Simulation summary

Bi2 K3 Li2 Rb1 (Pm) was studied in DFT (PBEsol), where its polycrystalline transverse sound velocity equals 1.469 km/s and its θ_D^el equals 145.5 K.